Computed values

Q: What does HSE06 give for Hf on Al's site next to interstitial H in α-Al2O3 (R-3c) (in its lowest form at each charge) (remark: not checked against measurements)?
A: The minimum principal component of the elastic dipole tensor for q = 0 (positive = expansive) is 12.7 eV, the middle principal value of the elastic dipole tensor P_ij at q = 0 (positive = expands the crystal) is 24.6 eV and the highest principal component of the elastic dipole tensor, P_max (charge state 0, positive for expansion of the host) is 24.6 eV.